DFT results

cubic nickel nitrate (space group Pa-3) / r2SCAN+U / Ni magnetic moment 1.73 μB